Computed values

[DFT-HSE06] PtS in P42/mmc (remark: without LO-TO splitting): maximum zone-center phonon frequency (no LO-TO splitting) = 481 cm⁻¹